Computed values

Compound, Symmetry, Case, Method, Result
TaCoRh, C2/m, -1.5% biaxial strain in the (001) plane, DFT-r2SCAN, density of states within about 0.2 eV of the Fermi energy 0.684 states/eV per atom; ΔE vs. the undeformed cell 8.964 meV/atom; avg. in-plane stress (+ = tension) -7.154 GPa
Au2LaSrP2, No. 164, -, vdW-DF2, density of states within about 0.2 eV of the Fermi energy 0.365 states/eV per atom